Computed values

[rev-vdW-DF2] Hf2SSe2Te (space group No. 156), at 2 GPa: density of states within about 0.2 eV of the Fermi level = 0.176 states/eV per atom
[PET-OMAD-S+D3(BJ) (machine-learned potential)] CaBe2As2 (space group No. 164), +2% uniaxial strain along [0001]: volume = 16.8 Å³/atom
[PBEsol] Pt4GeV (space group No. 187), +2.4% biaxial strain in the (0001) plane: volume = 15.2 Å³/atom
[PBE] Pb2HfTiO6 (space group No. 99), +1.5% biaxial strain in the (100) plane (remark: without LO-TO splitting): top optical phonon = 734 cm-1